Computed values

We ran SevenNet-l3i5 (machine-learned potential) on Hf2TiCN2 (space group Imm2) (remark: without LO-TO splitting) and found that its top optical phonon is 601 cm-1.

We ran MACE-MPA-0 (machine-learned potential) on Hf2MgO5 (space group No. 63) (remark: without LO-TO splitting) and found that its top optical phonon is 682 cm-1.

We ran PBE on LuYLa2O6 (space group No. 156) (remark: without LO-TO splitting) and found that its top optical phonon is 550 cm-1.

We ran MACE-MPA-0 (machine-learned potential) on CuAgCeGe2 (space group No. 119) (remark: without LO-TO splitting) and found that its top optical phonon is 235 cm-1.